Relaxed structures from a DFT study of interstitial H near the interface of nitrided SiO2 on the polar faces of 4H-SiC

They can include metastable forms and reference structures, such as a clean host or a free molecule. Learned potentials proposed many of the starting structures, and made any amorphous part.

A periodic cell (C83H4N13O62Si122, charge +1), relaxed in r2SCAN:
284
Lattice="11.0972 0 0 -0.4268 11.089 0 -0.4669 -0.38 26.8402" pbc="T T T"
C 7.996 0.691 0.539
C 2.035 2.058 0.711
C 3.282 7.285 0.687
C 0.205 7.95 0.677
C 10.134 2.94 0.789
C 6.343 6.501 0.752
C 1.217 5.059 0.86
N 8.373 8.783 0.883
N 5.403 9.561 0.862
N 2.448 10.249 0.933
N 10.545 10.972 0.894
N 5.027 1.375 0.955
N 7.094 3.582 1.005
N 4.195 4.281 0.977
N 9.25 5.824 0.998
Si 7.102 9.995 1.236
Si 9.741 1.137 1.292
Si 6.707 1.874 1.313
Si 5.023 7.841 1.269
Si 1.989 8.547 1.323
Si 10.045 9.289 1.29
Si 4.132 10.743 1.343
Si 1.579 0.326 1.352
Si 3.76 2.591 1.365
Si 0.77 3.334 1.418
Si 8.79 4.14 1.414
Si 5.838 4.771 1.441
Si 2.943 5.516 1.424
Si 8.047 7.072 1.395
Si -0.155 6.253 1.456
C 1.575 0.378 3.244
C 9.689 1.143 3.203
C 4.988 7.77 3.192
C 1.979 8.495 3.223
C 10.115 9.248 3.206
C 7.119 10.023 3.175
C 4.099 10.713 3.233
C 6.7 1.872 3.267
C 3.711 2.59 3.262
C 0.747 3.338 3.289
C 8.849 4.131 3.284
C 5.855 4.83 3.306
C 2.881 5.564 3.293
C -0.118 6.3 3.31
C 7.98 7.058 3.272
Si 6.194 -0.006 3.879
Si 3.271 0.872 3.899
Si 0.314 1.608 3.887
Si 8.543 2.438 3.891
Si 5.392 3.122 3.927
Si 2.45 3.834 3.917
Si 10.57 4.584 3.926
Si 7.553 5.343 3.929
Si 4.577 6.065 3.91
Si 1.588 6.788 3.909
Si 9.688 7.545 3.907
Si 6.695 8.281 3.861
Si 3.686 8.981 3.866
Si 0.714 9.74 3.876
Si 8.832 10.492 3.852
H 7.118 1.444 4.205
C 6.266 0.13 5.77
C 3.287 0.873 5.788
C 0.3 1.609 5.775
C 8.418 2.359 5.773
C 5.429 3.095 5.8
C 2.447 3.835 5.798
C 10.55 4.574 5.801
C 7.556 5.327 5.804
C 4.578 6.064 5.794
C 1.586 6.792 5.797
C 9.686 7.54 5.791
C 6.692 8.281 5.767
C 3.706 9.002 5.771
C 0.723 9.738 5.771
C 8.83 10.485 5.753
Si 1.577 0.369 6.405
Si 9.695 1.109 6.402
Si 6.701 1.865 6.437
Si 3.719 2.6 6.423
Si 0.736 3.338 6.415
Si 8.836 4.098 6.418
Si 5.851 4.831 6.434
Si 2.873 5.565 6.422
Si -0.128 6.31 6.418
Si 7.979 7.053 6.425
Si 4.991 7.783 6.424
Si 2.002 8.513 6.428
Si 10.116 9.259 6.416
Si 7.129 9.992 6.413
Si 4.126 10.725 6.423
C 1.582 0.367 8.281
C 9.688 1.108 8.274
C 6.707 1.862 8.308
C 3.731 2.605 8.294
C 0.735 3.339 8.29
C 8.827 4.091 8.282
C 5.847 4.824 8.314
C 2.876 5.564 8.296
C -0.134 6.312 8.289
C 7.98 7.048 8.312
C 4.991 7.78 8.31
C 2.004 8.514 8.322
C 10.117 9.263 8.305
C 7.124 9.997 8.3
C 4.138 10.728 8.311
Si -0.117 -0.103 8.942
Si 7.988 0.628 8.943
Si 4.993 1.367 8.948
Si 2.032 2.081 8.897
Si 10.094 2.841 8.876
Si 7.131 3.598 8.945
Si 1.162 5.098 8.899
Si 9.268 5.81 8.942
Si 8.412 8.774 8.947
Si 4.142 4.33 8.957
Si 6.271 6.55 8.953
Si 3.286 7.282 8.964
Si 0.29 8.025 8.959
Si 5.418 9.496 8.954
Si 2.426 10.237 8.963
C 10.086 2.839 10.721
C -0.11 -0.094 10.843
C 7.988 0.636 10.835
C 4.992 1.369 10.837
C 2.043 2.071 10.754
C 7.138 3.6 10.834
C 1.164 5.11 10.757
C 9.271 5.804 10.839
C 6.274 6.548 10.844
C 8.414 8.783 10.837
C 5.413 9.488 10.85
C 4.146 4.331 10.861
C 3.279 7.274 10.867
C 0.278 8.021 10.864
C 2.423 10.233 10.869
Si 0.732 3.338 11.165
Si 9.709 1.147 11.448
Si 7.989 7.051 11.448
Si 1.589 0.398 11.514
Si 6.7 1.875 11.452
Si 3.703 2.603 11.474
Si 8.866 4.067 11.45
Si 5.864 4.825 11.49
Si 2.844 5.544 11.502
Si -0.121 6.28 11.501
Si 4.985 7.755 11.504
Si 1.984 8.499 11.498
Si 10.118 9.284 11.487
Si 7.119 10.002 11.466
Si 4.14 10.729 11.473
C 0.734 3.332 12.887
C 9.726 1.174 13.343
C 6.684 1.887 13.318
C 7.998 7.062 13.31
C 7.11 10.012 13.35
C 3.689 2.614 13.38
C 8.901 4.054 13.366
C 5.904 4.835 13.4
C 2.825 5.507 13.436
C 4.968 7.727 13.423
C 1.968 8.49 13.379
C 10.112 9.316 13.393
C 4.137 10.716 13.36
C 1.592 0.42 13.501
C -0.128 6.257 13.452
Si 0.359 1.842 13.912
Si 8.406 2.362 13.939
Si 2.213 3.739 13.903
Si -0.374 4.387 13.916
Si 7.662 5.335 13.937
Si 3.684 8.988 13.941
Si 6.256 0.163 13.959
Si 3.334 0.891 14.019
Si 5.423 3.131 14.002
Si 9.677 7.588 13.97
Si 6.699 8.267 13.984
Si 8.805 10.557 13.957
Si 4.552 5.967 14.067
Si 1.568 6.738 14.095
Si 0.718 9.748 14.083
C 0.736 3.303 15.209
H 6.71 8.261 15.464
O 3.64 0.972 15.643
O 8.39 2.195 15.577
O 7.953 5.458 15.55
O 3.488 8.951 15.563
O 8.556 10.742 15.592
N 6.303 0.413 15.702
O 4.554 5.685 15.706
N 9.504 7.783 15.68
N 5.377 3.108 15.761
N 0.737 9.435 15.83
N 1.637 6.804 15.871
Si 7.925 0.757 16.208
Si 5.059 1.469 16.307
H 0.721 3.276 16.298
Si 2.136 8.446 16.308
Si 8.99 6.325 16.444
Si 5.015 4.501 16.744
O 10.364 5.45 16.703
Si -0.622 8.783 16.712
Si 0.616 6.262 17.186
O 6.131 5.173 17.72
O 0.033 7.691 17.734
O 7.92 0.87 17.787
O 3.918 3.937 17.84
O 8.233 6.773 17.769
O 2.597 8.43 17.834
O 9.755 9.696 17.837
O 4.91 1.522 17.923
Si 6.881 6.349 18.534
O 1.167 5.66 18.61
O 5.962 7.675 18.697
O 0.291 0.651 18.834
Si 4.001 2.598 18.764
O 2.521 1.997 18.985
Si 10.015 10.475 19.226
Si 7.627 0.386 19.291
O 6.036 10.339 19.341
Si 2.476 8.857 19.372
O 2.086 10.426 19.391
Si 1.73 0.743 19.581
Si 5.542 8.834 19.75
O 9.012 -0.231 19.809
O 7.439 5.807 19.945
Si 0.69 6.378 20.027
O 3.954 8.774 20.009
O 10.149 6.217 20.123
O 1.438 7.838 20.103
O 7.411 1.735 20.153
O 4.639 2.82 20.225
O -0.373 9.802 20.561
Si 8.812 5.521 20.754
O 8.935 3.893 20.875
O 1.419 0.862 21.183
O 6.234 8.437 21.151
Si 7.927 2.71 21.35
O 1.203 5.647 21.388
Si 5.137 2.617 21.743
Si 0.215 10.663 21.828
O 6.558 3.379 21.927
O 5.434 1.069 22.154
O 8.578 6.14 22.223
O 7.589 10.427 22.166
O 8.666 1.834 22.506
Si 6.605 9.201 22.507
O 10.532 0.024 22.782
O 3.991 3.117 22.756
O 1.269 9.894 22.797
Si 8.98 0.322 22.994
Si 1.304 5.777 22.988
O 5.307 9.802 23.257
O 2.37 6.908 23.441
Si 5.277 0.231 23.526
Si 7.729 6.612 23.488
O 7.339 8.166 23.465
O 1.829 4.367 23.554
O 6.393 5.71 23.663
O -0.085 6.136 23.728
O 3.72 0.22 23.882
Si 3.187 3.66 24.033
Si 2.037 10.347 24.154
O 8.635 0.012 24.57
O 4.596 7.316 24.74
O 6.138 0.863 24.777
O 4.196 4.679 24.786
Si 5.299 5.854 24.83
O 8.633 6.524 24.809
Si 2.995 7.517 24.79
O 2.57 9.05 24.937
O 1.508 0.122 25.129
O 2.656 2.532 25.072
Si 10.129 6.054 25.078
O -0.051 2.152 25.206
O 8.266 2.374 25.353
Si 7.605 0.867 25.487
O 9.994 4.47 25.458
Si 1.43 1.647 25.667
Si 9.74 2.913 25.803
O 2.51 6.694 26.118
O -0.293 7.149 26.113
O 6.14 5.825 26.211
H 0.797 4.688 26.61

A periodic cell (C83H4N13O62Si122, charge +1), relaxed in r2SCAN:
284
Lattice="11.0972 0 0 -0.4268 11.089 0 -0.4669 -0.38 26.8402" pbc="T T T"
C 7.987 0.709 0.542
C 2.03 2.063 0.71
C 6.344 6.52 0.743
C 3.286 7.292 0.686
C 0.209 7.953 0.678
C 10.134 2.942 0.787
N 5.008 1.383 0.925
C 1.218 5.062 0.86
N 8.377 8.797 0.876
N 5.407 9.572 0.864
N 2.453 10.255 0.941
N 10.546 10.976 0.897
N 7.097 3.613 0.97
N 4.195 4.289 0.972
N 9.253 5.83 0.999
Si 7.104 10.017 1.242
Si 9.731 1.14 1.298
Si 6.683 1.906 1.344
Si 5.027 7.859 1.264
Si 1.996 8.556 1.323
Si 10.05 9.295 1.284
Si 1.58 0.33 1.353
Si 3.758 2.591 1.352
Si 0.768 3.334 1.414
Si 8.785 4.137 1.407
Si 5.842 4.782 1.419
Si 2.945 5.521 1.418
Si 8.054 7.089 1.373
Si 4.14 10.763 1.354
Si -0.154 6.255 1.453
C 1.58 0.381 3.247
C 9.687 1.138 3.21
C 6.712 1.864 3.246
C 4.994 7.778 3.191
C 1.994 8.502 3.225
C 10.127 9.244 3.206
C 7.129 10.034 3.182
C 4.144 10.739 3.246
C 3.715 2.596 3.257
C 0.75 3.335 3.287
C 8.841 4.094 3.284
C 5.862 4.839 3.298
C 2.884 5.567 3.291
C -0.116 6.292 3.311
C 7.986 7.079 3.256
Si 7.578 5.359 3.829
Si 6.696 8.306 3.845
Si 8.839 10.49 3.839
Si 6.277 0.145 3.873
Si 3.288 0.872 3.886
Si 0.303 1.606 3.88
Si 8.414 2.355 3.878
Si 5.423 3.094 3.887
Si 2.455 3.832 3.907
Si 10.559 4.564 3.908
Si 4.582 6.072 3.89
Si 1.593 6.793 3.9
Si 9.695 7.544 3.891
Si 3.709 9.012 3.857
Si 0.723 9.742 3.868
H 7.138 4.269 5.605
C 6.277 0.139 5.779
C 3.289 0.872 5.785
C 0.301 1.605 5.775
C 8.42 2.359 5.785
C 5.431 3.106 5.795
C 2.454 3.835 5.794
C 10.582 4.57 5.794
C 7.578 5.279 5.755
C 4.556 6.084 5.788
C 1.581 6.798 5.794
C 9.668 7.514 5.786
C 6.689 8.268 5.763
C 3.707 9.011 5.769
C 0.719 9.73 5.769
C 8.833 10.475 5.75
Si 1.578 0.365 6.399
Si 9.696 1.1 6.395
Si 6.711 1.852 6.428
Si 3.716 2.592 6.417
Si 0.753 3.324 6.411
Si 8.934 4.051 6.439
Si 2.849 5.567 6.42
Si -0.124 6.307 6.414
Si 7.967 7.07 6.435
Si 4.982 7.801 6.423
Si 2.005 8.518 6.423
Si 10.111 9.253 6.411
Si 7.129 9.998 6.407
Si 4.139 10.732 6.414
Si 5.707 4.841 6.492
C 1.582 0.362 8.279
C 9.689 1.101 8.274
C 6.706 1.861 8.309
C 3.731 2.602 8.293
C 0.737 3.334 8.29
C 8.833 4.089 8.286
C 5.839 4.826 8.331
C 2.873 5.563 8.296
C -0.135 6.308 8.288
C 7.972 7.03 8.306
C 4.987 7.78 8.311
C 2.003 8.512 8.32
C 10.115 9.254 8.303
C 7.124 9.991 8.299
C 4.138 10.728 8.31
Si -0.117 -0.11 8.94
Si 7.987 0.625 8.942
Si 4.994 1.364 8.949
Si 2.031 2.073 8.897
Si 10.101 2.828 8.881
Si 7.133 3.585 8.944
Si 1.159 5.093 8.9
Si 9.273 5.805 8.946
Si 8.41 8.773 8.944
Si 4.124 4.322 8.971
Si 6.262 6.557 8.963
Si 3.281 7.282 8.966
Si 0.291 8.022 8.958
Si 5.416 9.498 8.954
Si 2.428 10.235 8.961
C 10.085 2.834 10.724
C -0.111 -0.099 10.842
C 7.987 0.632 10.834
C 4.991 1.367 10.839
C 2.042 2.067 10.755
C 7.137 3.599 10.832
C 1.162 5.106 10.758
C 9.27 5.801 10.839
C 6.272 6.546 10.847
C 8.411 8.776 10.833
C 4.143 4.328 10.867
C 3.277 7.27 10.868
C 0.278 8.017 10.863
C 5.411 9.485 10.85
C 2.422 10.229 10.869
Si 0.732 3.334 11.167
Si 9.708 1.141 11.449
Si 1.588 0.393 11.515
Si 6.698 1.871 11.452
Si 3.701 2.597 11.478
Si 8.865 4.064 11.452
Si 5.863 4.822 11.492
Si 2.841 5.542 11.506
Si -0.122 6.277 11.503
Si 7.988 7.048 11.451
Si 4.982 7.754 11.507
Si 1.982 8.497 11.499
Si 10.117 9.279 11.486
Si 7.117 9.998 11.466
Si 4.138 10.727 11.474
C 0.733 3.329 12.889
C 9.724 1.171 13.344
C 6.683 1.885 13.317
C 7.996 7.059 13.311
C 7.109 10.009 13.349
C 3.687 2.611 13.382
C 8.9 4.051 13.366
C 5.903 4.832 13.401
C 2.823 5.504 13.438
C 4.966 7.724 13.424
C 1.966 8.487 13.38
C 10.11 9.312 13.392
C 4.136 10.713 13.361
C 1.59 0.416 13.501
C -0.129 6.254 13.453
Si 0.357 1.839 13.914
Si 8.405 2.358 13.939
Si 2.212 3.736 13.906
Si -0.375 4.384 13.918
Si 7.661 5.332 13.939
Si 3.681 8.985 13.942
Si 6.254 0.161 13.96
Si 3.333 0.888 14.022
Si 5.422 3.128 14.004
Si 9.675 7.585 13.972
Si 6.697 8.265 13.985
Si 8.803 10.553 13.958
Si 4.55 5.964 14.069
Si 1.566 6.736 14.098
Si 0.716 9.744 14.085
C 0.733 3.299 15.211
H 6.708 8.258 15.465
O 3.639 0.97 15.644
O 8.389 2.191 15.577
O 7.952 5.455 15.55
O 3.485 8.949 15.564
O 8.553 10.739 15.591
N 6.301 0.411 15.701
O 4.553 5.682 15.706
N 9.501 7.781 15.68
N 5.377 3.106 15.761
N 0.734 9.432 15.829
N 1.635 6.801 15.872
Si 7.923 0.755 16.21
Si 5.058 1.466 16.31
H 0.718 3.273 16.299
Si 2.133 8.444 16.311
Si 8.988 6.323 16.446
Si 5.014 4.499 16.747
O 10.362 5.449 16.702
Si -0.626 8.782 16.713
Si 0.614 6.259 17.189
O 6.129 5.174 17.721
O 0.03 7.688 17.732
O 7.916 0.869 17.787
O 3.915 3.934 17.839
O 8.229 6.773 17.768
O 2.594 8.429 17.835
O 9.753 9.695 17.838
O 4.908 1.521 17.924
Si 6.877 6.35 18.538
O 1.165 5.658 18.611
O 5.96 7.676 18.699
O 0.288 0.649 18.831
Si 3.997 2.596 18.766
O 2.517 1.994 18.981
Si 10.011 10.474 19.228
Si 7.622 0.387 19.294
O 6.031 10.34 19.34
Si 2.473 8.857 19.375
O 2.082 10.425 19.39
Si 1.725 0.742 19.581
O 9.008 -0.234 19.806
Si 5.539 8.835 19.753
O 7.437 5.807 19.945
Si 0.687 6.375 20.03
O 3.95 8.773 20.01
O 10.147 6.215 20.12
O 1.434 7.836 20.102
O 7.409 1.738 20.151
O 4.633 2.82 20.225
O -0.376 9.804 20.564
Si 8.81 5.521 20.757
O 8.933 3.894 20.877
O 1.413 0.864 21.182
O 6.232 8.44 21.153
Si 7.923 2.711 21.352
O 1.2 5.644 21.389
Si 5.133 2.62 21.745
Si 0.21 10.667 21.832
O 6.553 3.384 21.922
O 5.433 1.072 22.152
O 8.579 6.147 22.222
O 7.588 10.428 22.166
O 8.659 1.836 22.507
Si 6.603 9.204 22.51
O 10.527 0.03 22.784
O 3.987 3.122 22.755
O 1.265 9.898 22.797
Si 8.973 0.325 23.001
Si 1.3 5.779 22.99
O 5.304 9.807 23.256
O 2.359 6.916 23.438
Si 5.275 0.237 23.528
Si 7.73 6.615 23.489
O 7.336 8.168 23.467
O 1.829 4.372 23.558
O 6.395 5.71 23.658
O -0.092 6.135 23.726
O 3.716 0.226 23.875
Si 3.186 3.663 24.036
Si 2.035 10.353 24.154
O 8.626 0.014 24.574
O 4.592 7.321 24.715
O 6.135 0.871 24.775
O 4.199 4.682 24.785
Si 5.297 5.862 24.82
O 8.633 6.528 24.811
Si 2.992 7.523 24.785
O 2.569 9.055 24.936
O 1.506 0.126 25.128
O 2.655 2.535 25.072
Si 10.128 6.054 25.08
O -0.051 2.156 25.199
O 8.266 2.376 25.347
Si 7.598 0.871 25.498
O 9.992 4.472 25.459
Si 1.427 1.65 25.667
Si 9.738 2.913 25.802
O 2.518 6.699 26.116
O -0.288 7.147 26.113
O 6.139 5.852 26.2
H 0.796 4.688 26.609

A periodic cell (C83H4N13O62Si122, charge +1), relaxed in r2SCAN:
284
Lattice="11.0972 0 0 -0.4268 11.089 0 -0.4669 -0.38 26.8402" pbc="T T T"
C 7.98 0.705 0.533
C 2.02 2.063 0.711
C 6.337 6.518 0.748
C 3.28 7.291 0.688
C 0.204 7.95 0.679
C 10.124 2.943 0.789
N 4.995 1.381 0.915
C 1.21 5.06 0.862
N 8.37 8.79 0.883
N 5.4 9.57 0.863
N 2.446 10.253 0.942
N 10.541 10.971 0.889
N 7.087 3.612 0.965
N 4.187 4.288 0.971
N 9.244 5.828 1.005
Si 7.098 10.012 1.239
Si 1.574 0.328 1.349
Si 9.726 1.134 1.283
Si 6.669 1.904 1.322
Si 5.022 7.855 1.268
Si 1.99 8.553 1.325
Si 10.044 9.29 1.282
Si 3.749 2.593 1.352
Si 0.757 3.334 1.418
Si 8.771 4.141 1.41
Si 5.834 4.782 1.425
Si 2.939 5.519 1.419
Si 8.043 7.081 1.393
Si 4.133 10.76 1.351
Si -0.162 6.253 1.456
C 1.574 0.38 3.246
C 9.679 1.128 3.198
C 6.692 1.856 3.223
C 4.989 7.776 3.192
C 1.989 8.5 3.226
C 10.124 9.24 3.203
C 7.124 10.031 3.179
C 4.139 10.737 3.246
C 3.708 2.595 3.256
C 0.737 3.336 3.294
C 8.822 4.089 3.292
C 5.849 4.833 3.298
C 2.876 5.566 3.291
C -0.124 6.29 3.313
C 7.976 7.062 3.274
Si 8.386 2.341 3.803
Si 8.834 10.479 3.828
Si 6.272 0.142 3.866
Si 3.284 0.873 3.885
Si 0.297 1.602 3.873
Si 5.42 3.096 3.887
Si 2.449 3.833 3.907
Si 10.541 4.569 3.908
Si 7.547 5.337 3.903
Si 4.575 6.069 3.898
Si 1.588 6.791 3.902
Si 9.687 7.541 3.897
Si 6.691 8.301 3.85
Si 3.707 9.009 3.857
Si 0.72 9.74 3.867
C 8.446 2.334 5.731
H 9.465 2.777 5.695
C 8.833 10.446 5.744
C 6.296 0.164 5.777
C 3.292 0.88 5.783
C 0.288 1.601 5.779
C 5.447 3.103 5.785
C 2.445 3.837 5.794
C 10.534 4.575 5.805
C 7.529 5.359 5.793
C 4.571 6.071 5.789
C 1.587 6.797 5.795
C 9.686 7.534 5.789
C 6.684 8.294 5.765
C 3.715 9.016 5.769
C 0.728 9.739 5.77
Si 1.59 0.368 6.4
Si 9.726 1.002 6.426
Si 6.688 1.873 6.442
Si 3.727 2.604 6.412
Si 0.742 3.337 6.419
Si 5.832 4.84 6.427
Si 2.871 5.57 6.417
Si -0.121 6.32 6.415
Si 7.971 7.084 6.421
Si 4.987 7.791 6.418
Si 2.012 8.521 6.422
Si 10.128 9.243 6.413
Si 7.122 9.998 6.409
Si 4.144 10.74 6.412
Si 8.807 4.242 6.468
C 1.586 0.371 8.279
C 9.687 1.103 8.278
C 6.717 1.876 8.307
C 3.734 2.611 8.289
C 0.735 3.343 8.29
C 8.82 4.102 8.294
C 5.844 4.832 8.311
C 2.875 5.569 8.294
C -0.133 6.316 8.289
C 7.979 7.056 8.312
C 4.991 7.785 8.309
C 2.007 8.519 8.32
C 10.12 9.264 8.306
C 7.126 10.001 8.3
C 4.143 10.737 8.308
Si -0.107 -0.107 8.949
Si 7.984 0.629 8.948
Si 4.994 1.373 8.945
Si 2.037 2.084 8.895
Si 10.099 2.843 8.871
Si 1.164 5.104 8.9
Si 8.412 8.782 8.949
Si 7.119 3.608 8.954
Si 4.14 4.336 8.956
Si 9.27 5.831 8.953
Si 6.268 6.559 8.953
Si 3.287 7.287 8.963
Si 0.296 8.03 8.96
Si 5.418 9.501 8.953
Si 2.433 10.242 8.96
C 10.084 2.843 10.715
C -0.108 -0.089 10.846
C 7.987 0.641 10.836
C 4.994 1.376 10.835
C 2.044 2.077 10.752
C 7.136 3.607 10.837
C 1.164 5.115 10.757
C 9.271 5.811 10.843
C 6.274 6.554 10.844
C 8.414 8.788 10.838
C 5.414 9.493 10.85
C 4.146 4.337 10.86
C 3.279 7.279 10.866
C 0.28 8.026 10.865
C 2.425 10.238 10.868
Si 0.732 3.343 11.163
Si 9.709 1.151 11.449
Si 1.592 0.403 11.515
Si 6.699 1.881 11.455
Si 3.704 2.61 11.473
Si 8.865 4.073 11.452
Si 5.862 4.833 11.492
Si 2.844 5.55 11.502
Si -0.119 6.286 11.504
Si 7.987 7.059 11.451
Si 4.984 7.76 11.505
Si 1.985 8.505 11.499
Si 10.119 9.288 11.49
Si 7.118 10.006 11.468
Si 4.141 10.735 11.473
C 0.732 3.337 12.886
C 9.725 1.18 13.342
C 6.684 1.893 13.319
C 7.997 7.068 13.311
C 3.688 2.619 13.378
C 8.901 4.059 13.365
C 5.903 4.841 13.401
C 2.824 5.512 13.435
C 4.967 7.732 13.423
C 1.968 8.495 13.379
C 10.112 9.322 13.394
C 7.109 10.018 13.351
C 4.137 10.722 13.36
C 1.592 0.425 13.5
C -0.128 6.262 13.452
Si 0.358 1.847 13.912
Si 8.406 2.367 13.939
Si 2.212 3.744 13.902
Si -0.374 4.392 13.917
Si 7.661 5.34 13.938
Si 3.683 8.994 13.941
Si 6.255 0.169 13.961
Si 3.335 0.897 14.02
Si 5.422 3.137 14.003
Si 9.676 7.593 13.972
Si 6.697 8.273 13.986
Si 8.804 10.562 13.958
Si 4.551 5.973 14.068
Si 1.568 6.743 14.097
Si 0.718 9.752 14.085
C 0.736 3.308 15.207
O 7.954 5.463 15.549
H 6.708 8.266 15.466
O 3.639 0.979 15.642
O 8.39 2.2 15.576
O 3.487 8.957 15.563
O 8.555 10.749 15.591
N 6.302 0.42 15.702
O 4.551 5.691 15.706
N 9.502 7.789 15.68
N 5.376 3.114 15.761
N 0.736 9.44 15.829
N 1.637 6.809 15.871
Si 7.924 0.764 16.211
Si 5.058 1.475 16.309
H 0.722 3.281 16.296
Si 2.136 8.451 16.31
Si 8.989 6.331 16.446
Si 5.013 4.507 16.746
O 10.364 5.456 16.701
Si -0.624 8.789 16.713
Si 0.615 6.267 17.188
O 6.129 5.18 17.719
O 0.032 7.696 17.732
O 7.917 0.878 17.787
O 3.913 3.943 17.838
O 8.229 6.78 17.767
O 2.597 8.433 17.834
O 9.754 9.702 17.837
O 4.908 1.53 17.924
Si 6.877 6.357 18.536
O 1.164 5.664 18.611
O 5.958 7.683 18.694
O 0.287 0.657 18.832
Si 3.996 2.604 18.766
O 2.517 2 18.98
Si 10.011 10.481 19.227
Si 7.622 0.393 19.293
O 6.031 10.346 19.337
Si 2.473 8.862 19.374
O 2.081 10.43 19.385
Si 1.726 0.747 19.58
Si 5.539 8.841 19.75
O 9.007 -0.227 19.806
O 7.436 5.815 19.944
Si 0.686 6.381 20.03
O 3.951 8.78 20.009
O 10.146 6.221 20.12
O 1.434 7.841 20.102
O 7.407 1.744 20.151
O 4.63 2.831 20.225
O -0.376 9.809 20.561
Si 8.808 5.528 20.756
O 8.929 3.901 20.877
O 6.234 8.443 21.148
O 1.416 0.866 21.181
Si 7.921 2.717 21.352
O 1.199 5.649 21.389
Si 5.129 2.625 21.744
Si 0.209 10.671 21.83
O 6.55 3.387 21.924
O 5.426 1.076 22.146
O 8.575 6.152 22.221
O 7.584 10.434 22.162
O 8.658 1.841 22.505
Si 6.6 9.209 22.506
O 10.525 0.036 22.778
O 3.985 3.125 22.758
O 1.261 9.9 22.798
Si 8.971 0.329 22.996
Si 1.298 5.783 22.991
O 5.298 9.809 23.247
O 2.355 6.921 23.439
Si 5.27 0.239 23.521
Si 7.726 6.621 23.489
O 7.333 8.175 23.465
O 1.828 4.376 23.557
O 6.392 5.716 23.66
O -0.095 6.135 23.726
O 3.712 0.229 23.872
Si 3.185 3.667 24.038
Si 2.032 10.356 24.154
O 8.625 0.015 24.568
O 4.588 7.323 24.718
O 6.132 0.872 24.767
O 4.198 4.684 24.788
Si 5.296 5.865 24.825
O 8.631 6.535 24.81
Si 2.989 7.526 24.786
O 2.566 9.059 24.937
O 1.502 0.13 25.128
O 2.649 2.539 25.074
Si 10.124 6.056 25.079
O -0.058 2.16 25.202
O 8.261 2.375 25.345
Si 7.594 0.87 25.491
O 9.982 4.475 25.46
Si 1.421 1.654 25.668
Si 9.73 2.916 25.803
O 2.513 6.701 26.116
O -0.29 7.146 26.114
O 6.137 5.857 26.204
H 0.786 4.684 26.612
